Simulation summary

single Mo-for-W substitution in a freestanding 2H-WSe2 monolayer strained in plane to ε_xx = ε_yy = +4%
functional: r2SCAN+rVV10
remark: not checked against measurements
E_f (q = 0) relative to bcc Mo and bcc W: -0.47 eV

substitutional defect Ca_W in an unsupported 2H-WS2 sheet one monolayer thick
functional: rev-vdW-DF2
remark: not checked against measurements
neutral formation energy relative to fcc Ca and bcc W: 2.62 eV

S vacancy filled by OH2 in a freestanding 2H-MoS2 monolayer
functional: rev-vdW-DF2
remark: the same atoms are lower as another defect; a lower bound, as the guest's own compounds aren't counted; not checked against measurements
formation energy for q = 0, Mo-rich, with μ_O set by O2 gas and μ_H by H2 gas: -0.89 eV
formation energy for q = 0, S-rich, with μ_O set by O2 gas and μ_H by H2 gas: 0.45 eV

vacancy of B beside O on N's site in free-standing monolayer h-BN
functional: rev-vdW-DF2
remark: a lower bound, as the guest's own compounds aren't counted; not checked against measurements
formation energy of the neutral defect under B-rich conditions, with μ_O referenced to O2 gas: 2.77 eV
formation energy of the neutral defect under N-rich conditions, with μ_O referenced to O2 gas: 2.77 eV

Pt atom adsorbed on the surface of a freestanding 1T-PtS2 monolayer
functional: rev-vdW-DF2
remark: not checked against measurements
E_form (neutral, fcc Pt reference): 2.35 eV
zero-charge formation energy in Pt-rich growth conditions: 2.35 eV
zero-charge formation energy in S-rich growth conditions: 3.34 eV

free-standing GaSe monolayer with Pb at the Ga site
functional: rev-vdW-DF2
remark: not checked against measurements
neutral formation energy E_f⁰ (fcc Pb, solid Ga references): 1.71 eV

OH on Se's site in free-standing monolayer GeSe (puckered)
functional: rev-vdW-DF2
remark: not checked against measurements
formation energy when neutral (from O2 gas, H2 gas and solid Se): -0.76 eV